Computed values

CdIn<sub>2</sub>O<sub>4</sub> (space group I4<sub>1</sub>/amd), P on the O site (P<sub>O</sub>), sublattice concentration 1/16
functional: PBE+D3(BJ)
remark: doubtful
total magnetic moment per cell: 0.331 μ_B
highest spin moment of any atom: 0.182 μ_B

MgCr<sub>2</sub>O<sub>4</sub> (space group I4<sub>1</sub>/amd), Ag on the Mg site (Ag<sub>Mg</sub>), sublattice concentration 1/4
functional: LAK
remark: doubtful
total magnetic moment per cell: 0.000 μ_B
highest spin moment of any atom: 2.802 μ_B

HfZrSe<sub>3</sub>S<sub>3</sub> (space group Pm), P on the S site (P<sub>S</sub>) (site 3 of 3), sublattice concentration 1/12
functional: PBE+D3(BJ)
remark: doubtful: the moment doesn't fit the electron count, so bands are partly filled on this k-mesh
total magnetic moment per cell: 0.706 μ_B
highest spin moment of any atom: 0.116 μ_B

LaYNb<sub>2</sub>O<sub>8</sub> (space group C2), Ti on the Nb site (Ti<sub>Nb</sub>) (site 2 of 2), sublattice concentration 1/4
functional: DFT (PBEsol)
total magnetic moment per cell: 0.926 μ_B
highest spin moment of any atom: 0.128 μ_B

KNbF<sub>6</sub> (space group P4<sub>2</sub>/mcm), Mo on the Nb site (Mo<sub>Nb</sub>), sublattice concentration 1/4
functional: DFT (PBE)
total magnetic moment per cell: 1 μ_B
highest spin moment of any atom: 0.822 μ_B

Cs<sub>2</sub>ClBr (space group P4/mmm), S on the Br site (S<sub>Br</sub>), 25% S doping, +1.2% biaxial strain in the (001) plane
functional: PBE+D4
total magnetic moment per cell: 1 μ_B
highest spin moment of any atom: 0.489 μ_B

BaSrTi<sub>2</sub>O<sub>6</sub> (space group Imm2), neutral Ti vacancy defect (v<sub>Ti</sub>), 30-atom host supercell
functional: DFT (PBE)
total magnetic moment per cell: 4 μ_B
highest spin moment of any atom: 0.391 μ_B

shandite Co<sub>3</sub>Sn<sub>2</sub>S<sub>2</sub>, neutral Co vacancy defect (v<sub>Co</sub>), 28-atom host supercell
functional: DFT (PBE)
total magnetic moment per cell: 0.998 μ_B
highest spin moment of any atom: 0.181 μ_B

Bi<sub>2</sub>O<sub>2</sub>Se (space group I4/mmm), neutral antisite Bi on the Se sublattice (Bi<sub>Se</sub>), 25-atom host supercell
functional: PBE+D3(BJ)
remark: doubtful
total magnetic moment per cell: 1 μ_B
highest spin moment of any atom: 0.322 μ_B

HfSn<sub>3</sub>S<sub>8</sub> (space group Cm), neutral S vacancy defect (v<sub>S</sub>) (site 8 of 8), 24-atom host supercell
functional: DFT (r2SCAN)
remark: doubtful
total magnetic moment per cell: 0.222 μ_B
highest spin moment of any atom: 0.021 μ_B

HfZr<sub>3</sub>O<sub>8</sub> (space group Amm2), Nb on the Zr site (Nb<sub>Zr</sub>) (site 2 of 2), sublattice concentration 1/6
functional: mBJ
total magnetic moment per cell: 1 μ_B
highest spin moment of any atom: 0.905 μ_B

InGa<sub>3</sub>Se<sub>2</sub>S<sub>2</sub> (space group P3m1), neutral antisite S on the In sublattice (S<sub>In</sub>), 32-atom host supercell
functional: PBE+D3(BJ)
total magnetic moment per cell: 1 μ_B
highest spin moment of any atom: 0.295 μ_B

Ge<sub>3</sub>Si<sub>3</sub>N<sub>8</sub> (space group C2), neutral N vacancy defect (v<sub>N</sub>) (site 3 of 4), 28-atom host supercell
functional: DFT (PBEsol)
total magnetic moment per cell: 1 μ_B
highest spin moment of any atom: 0.195 μ_B

MgCdZnO<sub>3</sub> (space group P2<sub>1</sub>/m), Cu on the Cd site (Cu<sub>Cd</sub>), sublattice concentration 1/4
functional: DFT-LDA
total magnetic moment per cell: 1 μ_B
highest spin moment of any atom: 0.510 μ_B

WN2 (space group Fd-3m), O substituting for N, 1 in 16
functional: hybrid DFT (HSE06)
remark: doubtful
total magnetic moment per cell: 1 μ_B

Mo<sub>2</sub>SSe<sub>3</sub> (space group P3m1), Fe on the Mo site (Fe<sub>Mo</sub>) (next to 6 Se), sublattice concentration 1/8
functional: DFT-LDA
remark: doubtful
total magnetic moment per cell: 2 μ_B

WMoO<sub>6</sub> (space group Pm), neutral O vacancy defect (v<sub>O</sub>) (site 6 of 6), 32-atom host supercell
functional: rVV10
remark: doubtful
total magnetic moment per cell: 0.222 μ_B
highest spin moment of any atom: 0.019 μ_B

chernovite-(Y) (YAsO<sub>4</sub>), neutral interstitial Y (Y<sub>i</sub>), 36-atom host supercell
functional: mBJ
total magnetic moment per cell: 1 μ_B
highest spin moment of any atom: 0.174 μ_B

B<sub>6</sub>P (space group R-3m), C on the P site (C<sub>P</sub>), sublattice concentration 1/4
functional: DFT (PBE)
remark: doubtful: the moment doesn't fit the electron count, so bands are partly filled on this k-mesh
total magnetic moment per cell: 0.621 μ_B
highest spin moment of any atom: 0.031 μ_B

CdZnW2O8 (space group P2), V substituting for W (6-fold site), 1 in 4
functional: AM05
remark: doubtful
total magnetic moment per cell: 0.917 μ_B

trigonal Cs<sub>3</sub>Sb<sub>2</sub>Br<sub>9</sub>, Ge on the Sb site (Ge<sub>Sb</sub>), sublattice concentration 1/4
functional: DFT (PBE)
remark: doubtful: the moment doesn't fit the electron count, so bands are partly filled on this k-mesh
total magnetic moment per cell: 0.556 μ_B
highest spin moment of any atom: 0.077 μ_B

NaAgN<sub>2</sub>O<sub>4</sub> (space group Cm), C on the N site (C<sub>N</sub>) (site 2 of 2), doped with 25% carbon
functional: rSCAN
total magnetic moment per cell: 1 μ_B
highest spin moment of any atom: 0.158 μ_B

Hf<sub>2</sub>S<sub>3</sub>Se, neutral S vacancy defect (v<sub>S</sub>) (site 1 of 3) in a sheet, 36-atom host supercell
functional: DFT (r2SCAN)
remark: doubtful: the moment doesn't fit the electron count, so bands are partly filled on this k-mesh
total magnetic moment per cell: 0.991 μ_B
highest spin moment of any atom: 0.048 μ_B

TiVTe4, Sb substituting for Te (next to 1 Ti and 2 V) in a sheet, 1 in 24
functional: DFT (PBEsol)
remark: doubtful
total magnetic moment per cell: 7.748 μ_B

MnIn<sub>2</sub>O<sub>4</sub> (space group I4<sub>1</sub>/amd), F on the O site (F<sub>O</sub>), sublattice concentration 1/16
functional: r2SCAN+rVV10
remark: doubtful
total magnetic moment per cell: 0.038 μ_B
highest spin moment of any atom: 4.097 μ_B

MoWSSe<sub>3</sub> (space group P3m1), neutral antisite S on the W sublattice (S<sub>W</sub>), 24-atom host supercell
functional: PBE+D3(BJ)
remark: doubtful: the moment doesn't fit the electron count, so bands are partly filled on this k-mesh
total magnetic moment per cell: 0.818 μ_B
highest spin moment of any atom: 0.092 μ_B

B<sub>6</sub>P<sub>5</sub>N (space group Cm), Hg on the B site (Hg<sub>B</sub>) (site 4 of 4), sublattice concentration 1/24
functional: mBJ
total magnetic moment per cell: 1 μ_B
highest spin moment of any atom: 0.220 μ_B

marcasite-type FeP2 (space group Pnnm), neutral P-on-Fe antisite, 24-atom cell
functional: DFT (r2SCAN)
total magnetic moment per cell: 1.05 μ_B
highest spin moment of any atom: 0.657 μ_B

rutile HfO2 (space group P42/mnm), neutral Hf vacancy, 24-atom cell
functional: revPBE
total magnetic moment per cell: 3.994 μ_B
highest spin moment of any atom: 0.422 μ_B

MgZnSn<sub>2</sub>O<sub>6</sub> (space group R3), neutral antisite Zn on the Sn sublattice (Zn<sub>Sn</sub>) (site 2 of 2), 40-atom host supercell
functional: DFT-LDA
total magnetic moment per cell: 1.999 μ_B
highest spin moment of any atom: 0.173 μ_B

ScNbO4 (space group Pmc21), neutral Sc vacancy, 24-atom cell
functional: optB86b-vdW
total magnetic moment per cell: 3 μ_B
highest spin moment of any atom: 0.454 μ_B

rhombohedral FeF3 (space group R-3c), neutral Li interstitial, under +1.5% of biaxial strain in the (0001) plane, 32-atom cell
functional: DFT (r2SCAN)
remark: doubtful
total magnetic moment per cell: 0.047 μ_B
highest spin moment of any atom: 3.987 μ_B